DFT results

Task: estimate the PBEsol result for ordered Mg0.5Zn0.5Te (P3m1, #156).
Answer: calculated E_gap 1.26 eV

Q: What does PBEsol give for WTaC (P3m1, #156)?
A: The DOS within ~0.2 eV of E_F is 0.325 states/eV per atom, the average band velocity magnitude at E_F is 6.785 10⁵ m/s, the Voigt–Reuss–Hill shear modulus is 174.5 GPa, the aggregate Young's modulus Y (VRH) is 439.0 GPa, the C11 is 543.5 GPa and the C12 is 147.3 GPa.

Task: estimate the SevenNet-0 (machine-learned potential) result for the point defect Ge_Si in VHfSi (P4/nmm, #129) (substitution level 1/8).
Answer: substitution energy E_sub 0.23 eV

Q: What does LDA give for a (101) slab of TiSb2 (I4/mcm, #140) (8.7 Å thick film) (remark: doubtful: it includes the strain energy of another functional's geometry)?
A: The γ_surf is 1.14 J m-2.

Q: What does PBEsol give for the point defect In_Y in YF3 (Pm-3m, #221) (substitution level 1/8)?
A: The substitution energy E_sub is 6.50 eV.

Task: estimate the PBE result for a vanadium-on-Mo substitution in MoK2O4 (Fd-3m, #227) (doped with 25% vanadium).
Answer: total spin moment m_s of the cell 1 μ_B and maximum local spin moment 0.289 μ_B

Task: estimate the HSE06@PBE result for a (010) slab of PdLi2O2 (Immm, #71) (7.6 Å thick film).
Answer: calculated E_gap 2.90 eV

Q: What does PBE give for a (110) slab of MoGeSi (I4mm, #107) (9.3 Å thick film)?
A: The avg. NN distance r_NN is 2.571 angstrom, the film thickness (nucleus to nucleus) is 7.176 angstrom and the minimum distance between any two atoms is 2.521 angstrom.

Q: What does PBE+D3(BJ) give for Al substituting for Si (site 1 of 4) in GeSi2N4 (Pm) (1 in 12) (remark: doubtful)?
A: The total spin moment m_s of the cell is 0.000 μ_B and the maximum local spin moment is 0.000 μ_B.

Q: What does PBE give for a (010) slab of PtZrSi (Pnma, #62) (7.8 Å thick film)?
A: The γ_surf is 2.25 J m-2.

Task: estimate the r2SCAN result for a (010) slab of NiFeB (Ima2, #46) (10.0 Å thick film).
Answer: work function 3.85 eV

Q: What does r2SCAN give for a (010) slab of ordered NiGe0.5Si0.5 (P21/m, #11) (6.8 Å thick film)?
A: The work function is 4.79 eV.

Task: estimate the optB88-vdW result for the neutral point defect Se_W in ordered W0.5Mo0.5Se2 (P-3m1, #164) (36-atom supercell).
Answer: calculated energy gap between occupied and unoccupied states 0.000 eV

Task: estimate the PBEsol result for Pb3C2Ge (P3m1, #156).
Answer: formation energy from the elements 1.17 eV/atom

Q: What does GFN1-xTB (tight binding) give for the point defect N_C (site 5 of 6) in GeSi5C6 (P3m1, #156) (substitution level 1/24)?
A: The calculated maximum bandgap in the neighbourhood of the Fermi energy is 1.964 eV and the calculated energy gap between occupied and unoccupied states is 0.000 eV.

In experiments on In0.5Al0.5N (alloy, wurtzite, P63mc), the optical gap is 2.56 eV (film, sputtered on sapphire, degenerate n-type 10^20-10^21 cm-3, Burstein-Moss shifted).
Task: estimate the PBEsol result for the point defect C_N (next to 1 Al and 3 In) in ordered In0.5Al0.5N (R3m, #160) (substitution level 1/14) (remark: doubtful: the moment doesn't fit the electron count, so bands are partly filled on this k-mesh).
Answer: calculated maximum bandgap in the neighbourhood of the Fermi energy 0.525 eV and calculated energy gap between occupied and unoccupied states 0.000 eV

Task: estimate the HSE06 result for the (110) surface of zinc-blende BP (F-43m) (11.2 Å film).
Answer: E_vac − E_CBM 5.07 eV

Task: estimate the PBE+D3(BJ) result for Cd3Se2Te (P63mc, #186) (remark: doubtful: it includes the strain energy of another functional's geometry).
Answer: formation energy from the elements -0.46 eV/atom

Task: estimate the PBEsol result for a (110) slab of NiFe3B2 (Fmm2, #42) (5.4 Å thick film).
Answer: γ_surf 2.93 J m-2

Q: What does PBE+D3(BJ) give for PbBaF2ClI (Pm, #6) (remark: doubtful)?
A: The m_h* (harmonic average over directions) is 1.232 m_e.

Q: What does PBEsol give for GeSi3C3Sn (Cm, #8)?
A: The lowest zone-centre optic mode frequency (negative when imaginary) is 149.4 cm⁻¹.

Task: estimate the PBEsol result for the point defect Ga_Hg in HgCuAgI4 (P222, #16) (substitution level 1/4) (remark: doubtful).
Answer: total spin moment m_s of the cell 0.499 μ_B and maximum local spin moment 0.118 μ_B

Q: What does PBE give for Ag substituting for Ni (site 2 of 2) in PtNi3Al4 (P4/mmm) (8.33% Ag)?
A: The DOS within ~0.4 eV of E_F is 0.396 states/eV per atom.

Q: What does PBEsol give for a (010) slab of GaAl2P2As (Imm2, #44) (17.6 Å thick film)?
A: The avg. NN distance r_NN is 2.368 angstrom, the film thickness (nucleus to nucleus) is 16.07 angstrom and the minimum distance between any two atoms is 2.330 angstrom.